4H-SiC (P63mc), Pd on Si's site, 4H polytype, charge +1, spin 1/2, on the hexagonal site of Si, about C3v symmetry, nucleus: C with 4 Si at 1.88 to 1.89 Å, 6.36 Å from the atom with the most spin, mean of 3 alike by r2SCAN on HSE06 geometries (remark: in a test radical the isotropic part was over 25% off the all-electron value) → isotropic ¹³C hyperfine coupling a 9.10 MHz, axial ¹³C hyperfine coupling b (A∥ = a + 2b) 1.37 MHz